DFT results

WC gives Ba8SiGeBr8 in P-1 (remark: doubtful: it includes the strain energy of another functional's geometry) an alloy formation enthalpy from the C2/m parent compounds Ba4SiBr4 and Ba4GeBr4 of 0.022 meV atom⁻¹.